Computed values

tetragonal RbNa2NiO2 (I4/mmm, #139) by r2SCAN → electric field gradient V_zz at Rb -2.15 ×10²¹ V/m², asymmetry parameter of the electric field gradient at Rb 0.37, absolute value of eQV_zz/h at the rubidium nucleus 6.94 MHz, highest Rb NQR frequency 3.55 MHz, electric field gradient V_zz at Na 2.44 ×10²¹ V/m², asymmetry parameter of the electric field gradient at Na 0.22
rhombohedral HgMnCl4 (R-3m, #166) by r2SCAN+U+rVV10 → electric field gradient V_zz at Mn 1.43 ×10²¹ V/m², asymmetry parameter of the electric field gradient at Mn 0.00, absolute value of eQV_zz/h at the manganese nucleus 11.4 MHz, highest Mn NQR frequency 3.43 MHz
tetragonal Ta3VMo4 (P4/mmm, #123) by r2SCAN → electric field gradient V_zz at V -0.70 ×10²¹ V/m², asymmetry parameter of the electric field gradient at V 0.00, absolute value of eQV_zz/h at the vanadium nucleus 0.885 MHz, highest V NQR frequency 0.190 MHz
orthorhombic RbLiNpSe3 (Cmcm, #63) by r2SCAN+rVV10 → electric field gradient V_zz at Rb 1.62 ×10²¹ V/m², asymmetry parameter of the electric field gradient at Rb 0.05, absolute value of eQV_zz/h at the rubidium nucleus 5.24 MHz, highest Rb NQR frequency 2.62 MHz, electric field gradient V_zz at Li -0.045 ×10²¹ V/m², asymmetry parameter of the electric field gradient at Li 0.96
rhombohedral SrPb3I8 (R-3m, #166) by r2SCAN+rVV10 → electric field gradient V_zz at Sr 0.51 ×10²¹ V/m², asymmetry parameter of the electric field gradient at Sr 0.00, absolute value of eQV_zz/h at the strontium nucleus 3.78 MHz, highest Sr NQR frequency 0.630 MHz, electric field gradient V_zz at Pb 2.06 ×10²¹ V/m², asymmetry parameter of the electric field gradient at Pb 0.19
monoclinic KLiZn2Cl6 (C2/c, #15) by r2SCAN+rVV10 → electric field gradient V_zz at K -1.61 ×10²¹ V/m², asymmetry parameter of the electric field gradient at K 0.35, absolute value of eQV_zz/h at the potassium nucleus 2.35 MHz, highest K NQR frequency 1.20 MHz, electric field gradient V_zz at Li -0.073 ×10²¹ V/m², asymmetry parameter of the electric field gradient at Li 0.37
SrCuZn (C2/m) by r2SCAN → electric field gradient V_zz at Sr 3.55 ×10²¹ V/m², asymmetry parameter of the electric field gradient at Sr 0.10, absolute value of eQV_zz/h at the strontium nucleus 26.2 MHz, highest Sr NQR frequency 4.36 MHz, electric field gradient V_zz at Cu 3.87 ×10²¹ V/m², asymmetry parameter of the electric field gradient at Cu 0.95
monoclinic NiVSe4 (Cm, #8) by r2SCAN+rVV10 → electric field gradient V_zz at Ni -1.57 ×10²¹ V/m², asymmetry parameter of the electric field gradient at Ni 0.55, absolute value of eQV_zz/h at the nickel nucleus 6.17 MHz, highest Ni NQR frequency 3.24 MHz, electric field gradient V_zz at V 3.30 ×10²¹ V/m², asymmetry parameter of the electric field gradient at V 0.48
Y3CrC3 (Cmcm) by r2SCAN → electric field gradient V_zz at Cr 8.86 ×10²¹ V/m², asymmetry parameter of the electric field gradient at Cr 0.83, absolute value of eQV_zz/h at the chromium nucleus 32.1 MHz, highest Cr NQR frequency 17.8 MHz
orthorhombic SrCaCdBi2 (Cmc2_1, #36) by r2SCAN+rVV10 → electric field gradient V_zz at Sr 1.44 ×10²¹ V/m², asymmetry parameter of the electric field gradient at Sr 0.27, absolute value of eQV_zz/h at the strontium nucleus 10.6 MHz, highest Sr NQR frequency 1.76 MHz, electric field gradient V_zz at Ca 0.82 ×10²¹ V/m², asymmetry parameter of the electric field gradient at Ca 0.24
rhombohedral Ti2Sn(PO4)3 (R-3c, #167) by r2SCAN+U → electric field gradient V_zz at P -0.38 ×10²¹ V/m², asymmetry parameter of the electric field gradient at P 0.99
trigonal HgInSeI (P3m1, #156) by r2SCAN+rVV10 → electric field gradient V_zz at I 7.48 ×10²¹ V/m², asymmetry parameter of the electric field gradient at I 0.00, absolute value of eQV_zz/h at the iodine nucleus 124 MHz, highest I NQR frequency 37.3 MHz
monoclinic C20H8Br2O2 (P2_1/c, #14) by r2SCAN+rVV10 → electric field gradient V_zz at O -17.5 ×10²¹ V/m², asymmetry parameter of the electric field gradient at O 0.32, absolute value of eQV_zz/h at the oxygen nucleus 10.8 MHz, highest O NQR frequency 3.19 MHz, electric field gradient V_zz at Br 73.6 ×10²¹ V/m², asymmetry parameter of the electric field gradient at Br 0.08
orthorhombic Ca2Pt4Ga3 (Cmce, #64) by r2SCAN → electric field gradient V_zz at Ca 1.05 ×10²¹ V/m², asymmetry parameter of the electric field gradient at Ca 0.35, absolute value of eQV_zz/h at the calcium nucleus 1.03 MHz, highest Ca NQR frequency 0.219 MHz
monoclinic Y2AlSi (P2_1/m, #11) by r2SCAN → electric field gradient V_zz at Al 1.64 ×10²¹ V/m², asymmetry parameter of the electric field gradient at Al 0.82, absolute value of eQV_zz/h at the aluminum nucleus 5.82 MHz, highest Al NQR frequency 1.59 MHz, electric field gradient V_zz at Si -0.56 ×10²¹ V/m², asymmetry parameter of the electric field gradient at Si 0.70
C3H3MnNaO6 (P213) by r2SCAN+U+rVV10 → electric field gradient V_zz at Na 0.79 ×10²¹ V/m², asymmetry parameter of the electric field gradient at Na 0.00, absolute value of eQV_zz/h at the sodium nucleus 1.99 MHz, highest Na NQR frequency 0.996 MHz, electric field gradient V_zz at Mn 0.91 ×10²¹ V/m², asymmetry parameter of the electric field gradient at Mn 0.00